With DFT-LDA, we obtain for zinc blende Si$_{0.5}$Ge$_{0.5}$ an energy difference ΔE with respect to the Cm phase of 3.25 meV/atom.
Calculations on 4H-SiC (started as P63mc) with MEAM (force field) yield an energy difference ΔE with respect to the Cm phase of -158.5 meV/atom.
Calculations on CuZr (R-3m) with SCAN (remark: doubtful: it includes the strain energy of another functional's geometry) yield an energy difference ΔE with respect to the Cm phase of 387.2 meV/atom.